Calculated properties

## Ir (Fm-3m), N-O pair (interstitial N and O off-centre on a vacant Ir site), 108-site supercell, 3.11 Å apart, sharing no host neighbours, N beside 4 Ir, O beside 3 Ir
r2SCAN meta-GGA results
O off-site displacement: 1.14 Å